First-principles data

According to DFT (LDA), a neutral Nb-on-Pt antisite (site 2 of 4) in Zr2NbPt9 in P4/mmm (24-atom cell) has a density of states within about 0.4 eV of the Fermi level of 0.601 states/eV per atom. According to HSEsol, substitutional Nb on the Ti site in rock-salt titanium monocarbide in Fm-3m (1 of 27 replaced) has a density of states within about 0.4 eV of the Fermi level of 0.106 states/eV per atom. According to vdW-DF-cx, an isolated sheet of PtPdTe₃S has a density of states within about 0.4 eV of the Fermi level of 0.479 states/eV per atom. At the DFT (LDA) level, a neutral Al-on-Nb antisite (site 1 of 2) in Nb₄AlC₂P in P-6m2 (32-atom supercell) shows a density of states within about 0.4 eV of the Fermi level of 0.393 states/eV per atom. At the SOGGA level, a neutral Sb vacancy in Ni9Zn2Sb in P4/mmm (48-atom cell) shows a density of states within about 0.4 eV of the Fermi level of 1.228 states/eV per atom, a spin polarisation near the Fermi level of -33.73 %, a net spin moment of the cell of 11.79 μB and a largest spin moment on one atom of 0.422 μB. At the DFT-PBEsol level, a neutral Cu vacancy defect in BaCuO₂ (barium cuprate) in P3₁21 (36-atom supercell) shows a density of states within about 0.4 eV of the Fermi level of 0.584 states/eV per atom. According to DFT-r2SCAN, substitutional Y on the In site in D019 Ti₃In in P6₃/mmc (1 of 6 replaced) has a density of states within about 0.4 eV of the Fermi level of 1.135 states/eV per atom. According to r²SCAN-L, substitutional Ga on the Cu site in tetragonal SrCuO₂ (1 of 8 replaced) has a density of states within about 0.4 eV of the Fermi level of 0.159 states/eV per atom. According to HISS, substitutional Hg on the Ga site in CaZn₃Ga in I4mm (1 of 5 replaced) has a density of states within about 0.4 eV of the Fermi level of 0.338 states/eV per atom. According to DFT-HSE06, a neutral Hf-on-Ti antisite in Hf₂Ti₃Rh in R-3m (24-atom supercell) has a density of states within about 0.4 eV of the Fermi level of 0.990 states/eV per atom. At the DFT-r2SCAN level, Bi substituting for Ge (9-fold site) in Ca5Ge3H in Fmmm (1 in 12) shows a density of states within about 0.4 eV of the Fermi level of 0.430 states/eV per atom. According to DFT-r2SCAN, substitutional Pb on the Sb site in TiNb₂Sb in P4₂/mmc (1 of 8 replaced) has a density of states within about 0.4 eV of the Fermi level of 1.028 states/eV per atom. At the HSE03 level, MgY₃N in Pm-3m shows a density of states within about 0.4 eV of the Fermi level of 0.748 states/eV per atom. At the WC level, Hf6Ni2CO in C2/m shows a density of states within about 0.4 eV of the Fermi level of 0.544 states/eV per atom. According to DFT (LDA), U₂Ni₁₂P₇ in P-6 has a density of states within about 0.4 eV of the Fermi level of 1.063 states/eV per atom, a spin polarisation near the Fermi level of 26.97 % and a largest spin moment on one atom of 1.401 μB. At the v2-sregTM level, a neutral Ta-on-vanadium antisite in V₂TaNbO₈ in Immm (36-atom supercell) shows a density of states within about 0.4 eV of the Fermi level of 0.318 states/eV per atom, a spin polarisation near the Fermi level of 68.58 %, a net spin moment of the cell of 11.68 μB and a largest spin moment on one atom of 1.975 μB. According to r²SCAN+SOC, Ba₃SnN in Pm-3m has a density of states within about 0.4 eV of the Fermi level of 1.121 states/eV per atom. According to DFT-HSE06, substitutional Ge on the Si site (5-fold site) in ThOsSi₃ in I4mm (16.7% Ge substitution) has a density of states within about 0.4 eV of the Fermi level of 0.270 states/eV per atom. According to DFT (LDA), Sn substituting for Pt in WPt2 in Immm (1 in 18) has a density of states within about 0.4 eV of the Fermi level of 0.559 states/eV per atom. At the DFT-r2SCAN level, Sr₃InO in Pm-3m shows a density of states within about 0.4 eV of the Fermi level of 0.636 states/eV per atom, a shear modulus (Hill average) of 20.28 GPa, a Young's modulus (Hill average) of 52.55 GPa, an elastic constant C11 of 54.27 GPa, an elastic constant C12 of 37.22 GPa and an elastic constant C44 of 35.73 GPa. At the DFT-r2SCAN level, orthorhombic NiGe in Pnma shows a density of states within about 0.4 eV of the Fermi level of 0.305 states/eV per atom. According to AM05, a neutral Al vacancy defect (site 4 of 4) in FeAl₅ in P2₁/m (36-atom supercell) has a density of states within about 0.4 eV of the Fermi level of 0.426 states/eV per atom. At the DFT-HSE06 level, a neutral O interstitial in YCu7O12 in Im-3 (40-atom cell) shows a density of states within about 0.4 eV of the Fermi level of 0.223 states/eV per atom. According to r²SCAN+rVV10, substitutional Cr on the Ge site in Ni₂Ge (dinickel germanide) in P6₃/mmc (1 of 12 replaced) has a density of states within about 0.4 eV of the Fermi level of 0.607 states/eV per atom, a spin polarisation near the Fermi level of 6.00 %, a net spin moment of the cell of 4.191 μB and a largest spin moment on one atom of 3.004 μB. At the DFT-PBEsol level, substitutional Nb on the Ta site (site 1 of 3) in Ta₅Al₃ in Cmmm (1 of 20 replaced) shows a density of states within about 0.4 eV of the Fermi level of 0.610 states/eV per atom. At the DFT (LDA) level, a neutral Sc-on-Zr antisite in ScZrSnC in P-6m2 (32-atom supercell) shows a density of states within about 0.4 eV of the Fermi level of 0.366 states/eV per atom. At the SCAN level, CaPt₄Si₂ in P4₂/mnm shows a density of states within about 0.4 eV of the Fermi level of 0.402 states/eV per atom. According to mBEEF, Al substituting for Co in CoPtO4 in I41md (1 in 4) has a density of states within about 0.4 eV of the Fermi level of 0.420 states/eV per atom, a spin polarisation near the Fermi level of -35.14 %, a net spin moment of the cell of 3.672 μB and a largest spin moment on one atom of 0.262 μB. According to r²SCAN+SOC, a neutral Zr vacancy defect (next to 1 C and 2 O) in Zr₄CO in Pnc2 (24-atom supercell) has a density of states within about 0.4 eV of the Fermi level of 0.671 states/eV per atom. According to optB88-vdW, the neutral Se self-interstitial in Pt₂SSe₂Te in Pm (24-atom supercell) has a density of states within about 0.4 eV of the Fermi level of 0.276 states/eV per atom. At the r²SCAN+SOC level, substitutional Mo on the Ta site in TiNb₂TaC₄ in P4/mmm (1 of 4 replaced) shows a density of states within about 0.4 eV of the Fermi level of 0.339 states/eV per atom. At the DFT (LDA) level, Ag₄Al₃ in I4mm shows a density of states within about 0.4 eV of the Fermi level of 0.332 states/eV per atom.